DFT results

Calculations on Mg14InSn (P4/mmm) with r²SCAN yield an absorptive part of the interband relative permittivity at 0.5 eV of 116, an absorptive part of the interband relative permittivity at 0.75 eV of 82, an absorptive part of the interband relative permittivity at 1 eV of 55, an absorptive part of the interband relative permittivity at 1.25 eV of 38, an absorptive part of the interband relative permittivity at 1.5 eV of 28 and an absorptive part of the interband relative permittivity at 2 eV of 14.
Calculations on the Sr-Ca-Ga compound SrCa$_2$Ga$_6$ (P6/mmm, No. 191) with r²SCAN yield an absorptive part of the interband relative permittivity at 0.5 eV of 16, an absorptive part of the interband relative permittivity at 0.75 eV of 17, an absorptive part of the interband relative permittivity at 1 eV of 17, an absorptive part of the interband relative permittivity at 1.25 eV of 11, an absorptive part of the interband relative permittivity at 1.5 eV of 6.4 and an absorptive part of the interband relative permittivity at 2 eV of 21.
Calculations on the Nb-V-Ru compound Nb$_2$VRu (P4/mmm, No. 123) with r²SCAN yield an absorptive part of the interband relative permittivity at 3 eV of 24 and an absorptive part of the interband relative permittivity at 5 eV of 15.
Calculations on Ti$_2$CTe (R3m, No. 160) with r²SCAN yield an absorptive part of the interband relative permittivity at 0.5 eV of 54, an absorptive part of the interband relative permittivity at 0.75 eV of 45, an absorptive part of the interband relative permittivity at 1 eV of 33, an absorptive part of the interband relative permittivity at 1.25 eV of 24, an absorptive part of the interband relative permittivity at 1.5 eV of 23 and an absorptive part of the interband relative permittivity at 2 eV of 16.
With r²SCAN, we obtain for As$_3$P (Cmcm, No. 63) an absorptive part of the interband relative permittivity at 3 eV of 20 and an absorptive part of the interband relative permittivity at 5 eV of 10.
With r²SCAN, we obtain for the Sc-Zr-Al compound ScZrAl$_2$ (Cmmm, No. 65) an absorptive part of the interband relative permittivity at 0.5 eV of 44, an absorptive part of the interband relative permittivity at 0.75 eV of 41, an absorptive part of the interband relative permittivity at 1 eV of 30, an absorptive part of the interband relative permittivity at 1.25 eV of 25, an absorptive part of the interband relative permittivity at 1.5 eV of 22 and an absorptive part of the interband relative permittivity at 2 eV of 18.
Calculations on barium copper gold phosphide (BaCuAuP) (P4/nmm, No. 129) with r²SCAN yield an absorptive part of the interband relative permittivity at 0.5 eV of 34, an absorptive part of the interband relative permittivity at 0.75 eV of 11, an absorptive part of the interband relative permittivity at 1 eV of 9.1, an absorptive part of the interband relative permittivity at 1.25 eV of 7.7, an absorptive part of the interband relative permittivity at 1.5 eV of 7.9 and an absorptive part of the interband relative permittivity at 2 eV of 7.6.
With r²SCAN, we obtain for scandium zirconium sulfide (Sc$_2$ZrS) (R3m, No. 160) an absorptive part of the interband relative permittivity at 3 eV of 10 and an absorptive part of the interband relative permittivity at 5 eV of 6.6.